Simulation summary

We ran PBEsol on HSE06 geometries on a Si dangling bond (backed by three Si, a model of the Pb1 centre) with added S (charge 0; spin moment 1 μB; 0.3 Å into the Si from the interface; nearest its centre are Si at 1.0 Å, S at 1.0 Å and Si at 2.2 Å) in a stack of Si(001)–SiO2 interface (remark: atoms' shifts narrowly missed their lab check; one small model of the interface) and found that its defect-induced initial-state Si 2p core-level shift for one atom 4.0 Å from the defect center is 0.13 eV, its defect-induced initial-state O 1s core-level shift for one atom 4.0 Å from the defect center is -0.06 eV, its defect-induced initial-state O 1s core-level shift for one atom 4.2 Å from the defect center is 0.07 eV, its defect-induced initial-state Si 2p core-level shift for one atom 4.4 Å from the defect center is 0.02 eV and its defect-induced initial-state O 1s core-level shift for one atom 4.4 Å from the defect center is -0.06 eV.

We ran PBEsol on HSE06 geometries on interstitial H (charge +1; 2.8 Å into the amorphous SiO2 from the SiO2/Hf0.5Zr0.5O2 interface nearest the channel's lower face; nearest its centre are H at 0.0 Å, O at 1.0 Å and O at 1.8 Å) in a stack of film of Hf0.5Zr0.5O2 on SiO2-covered Si(001) (remark: atoms' shifts narrowly missed their lab check; one small model of the interface) and found that its defect-induced initial-state Si 2p core-level shift for one atom 2.8 Å from the defect center is 0.45 eV, its defect-induced initial-state Zr 3d core-level shift for one atom 2.8 Å from the defect center is 0.56 eV, its defect-induced initial-state O 1s core-level shift for one atom 3.0 Å from the defect center is 0.29 eV, its initial-state contribution to the defect-induced O 1s binding-energy shift ΔE_B, averaged over 2 atoms 3.1 Å from the defect center (algebraically lower of 2 distinct shifts at that distance) is 0.27 eV, its defect-induced chemical shift of the oxygen 1s binding energy (initial state, one atom, higher-valued of 2 environments at 3.1 Å from the defect centre) is 0.34 eV and its average initial-state O 1s BE shift due to the defect for 2 atoms 3.3 Å from its center is 0.47 eV.

When a Si dangling bond (backed by three N) with added Br (charge 0; 2.6 Å into the amorphous Si3N4 from the interface; nearest its centre are Br at 1.1 Å, Si at 1.1 Å and N at 2.3 Å) in a stack of SiO2 film on Si3N4 is calculated with PBEsol on HSE06 geometries (remark: atoms' shifts narrowly missed their lab check; one small model of the interface), the average initial-state Si 2p BE shift due to the defect for 2 atoms 3.9 Å from its center is 0.04 eV, the defect-induced initial-state N 1s core-level shift for one atom 4.1 Å from the defect center is 0.00 eV and the defect-induced initial-state N 1s core-level shift for one atom 4.4 Å from the defect center is 0.00 eV.

When a Si dangling bond (backed by two O and one Si) with added Cl (charge 0; 1.8 Å into the amorphous SiO2 from the interface; nearest its centre are Cl at 1.0 Å, Si at 1.0 Å and O at 2.1 Å) in a stack of SiO2 on Si0.75Ge0.25(110) strained to Si is calculated with PBEsol on HSE06 geometries (remark: atoms' shifts narrowly missed their lab check; one small model of the interface), the defect-induced initial-state Si 2p core-level shift for one atom 3.9 Å from the defect center is 0.06 eV, the defect-induced initial-state O 1s core-level shift for one atom 4.1 Å from the defect center is -0.01 eV, the defect-induced initial-state Si 2p core-level shift for one atom 4.2 Å from the defect center is -0.01 eV, the defect-induced initial-state O 1s core-level shift for one atom 4.3 Å from the defect center is 0.00 eV and the defect-induced initial-state O 1s core-level shift for one atom 4.4 Å from the defect center is 0.05 eV.

We ran PBEsol on HSE06 geometries on interstitial H (charge +1; 4.6 Å into the 4H-SiC from the interface at the Si face (0001) of 4H-SiC; nearest its centre are H at 0.0 Å, C at 1.1 Å and Si at 1.8 Å) in a stack of Al2O3 layer on the 4H-SiC(0001) surface (remark: atoms' shifts narrowly missed their lab check; one small model of the interface) and found that its defect-induced initial-state Si 2p core-level shift for one atom 2.9 Å from the defect center is 0.36 eV, its defect-induced initial-state Si 2p core-level shift for one atom 3.0 Å from the defect center is 0.80 eV, its average initial-state C 1s BE shift due to the defect for 2 atoms 3.1 Å from its center is 0.54 eV, its average initial-state C 1s BE shift due to the defect for 2 atoms 3.3 Å from its center is 0.40 eV and its defect-induced initial-state Si 2p core-level shift for one atom 3.4 Å from the defect center is 0.40 eV.